* rhombohedral yttrium carbodiimide (space group R-3c, rhombohedral): r2SCAN mean electron mass 1.70 electron masses
* orthorhombic CaTbCuSe2S (space group Cmcm, orthorhombic): r2SCAN distance to the next valence band 0.00 eV
* orthorhombic BaAgSi2 (space group Cmcm, orthorhombic): r2SCAN mean Bader basin volume (Ba) 25.7 Å³, mean Bader basin volume (Ag) 21.1 Å³, mean Bader basin volume (Si) 23.2 Å³
* Sc6RhAl5 (space group Cmmm): r2SCAN bulk modulus 90 GPa